First-principles data

Compound  Symmetry  Method  net magnetization [μ_B/atom]
defect chalcopyrite HgAl2Se4  -  r2SCAN+rVV10  0.00
Li-Y-Cu compound Li15Y3Cu2  P4/mmm  r2SCAN meta-GGA  0.00